First-principles data

Q: What does r2SCAN+rVV10, against HSE06's band edges give for an interstitial H atom (Hᵢ) in KLuO₄Sn (No. 26)?
A: The donor level of interstitial hydrogen below the conduction-band minimum is 0.35 eV, the acceptor energy level EA measured from the top of the valence band is 3.82 eV, the deepest defect level measured from the nearest band edge is 0.35 eV and the formation energy of interstitial H⁺ with the Fermi level at the valence band maximum (H₂ gas reference) is -1.75 eV.

Q: What does r2SCAN, against HSE06's band edges give for an interstitial H atom (Hᵢ) in B₂BeS₄ (No. 82)?
A: The donor level of interstitial hydrogen below the conduction-band minimum is 1.17 eV, the acceptor energy level EA measured from the top of the valence band is 2.14 eV and the deepest defect level measured from the nearest band edge is 1.17 eV.

Task: estimate the r2SCAN, against HSE06's band edges result for an interstitial H atom (Hᵢ) in O₅PTa (No. 63).
Answer: donor level of interstitial hydrogen below the conduction-band minimum 0.76 eV, acceptor energy level EA measured from the top of the valence band 4.59 eV and deepest defect level measured from the nearest band edge 0.76 eV

Q: What does r2SCAN+rVV10, against HSE06's band edges give for an interstitial H atom (Hᵢ) in Ba₅O₁₁Te₂ (No. 71)?
A: The donor level of interstitial hydrogen below the conduction-band minimum is 1.09 eV, the acceptor energy level EA measured from the top of the valence band is 3.80 eV and the deepest defect level measured from the nearest band edge is 1.09 eV.

Task: estimate the r2SCAN, against HSE06's band edges result for an interstitial H atom (Hᵢ) in AlInS₃ (No. 9).
Answer: donor level of interstitial hydrogen below the conduction-band minimum 0.80 eV, acceptor energy level EA measured from the top of the valence band 2.57 eV and deepest defect level measured from the nearest band edge 0.80 eV

Q: What does r2SCAN, against HSE06's band edges give for an interstitial H atom (Hᵢ) in GeO₄Rb₄ (No. 15)?
A: The donor level of interstitial hydrogen below the conduction-band minimum is 1.12 eV, the acceptor energy level EA measured from the top of the valence band is 3.01 eV and the deepest defect level measured from the nearest band edge is 1.12 eV.